First-principles data

Within SOGGA, orthorhombic LaNi₂Si (Pmmn) is found to have a DOS within ~0.2 eV of E_F of 0.955 states/eV per atom.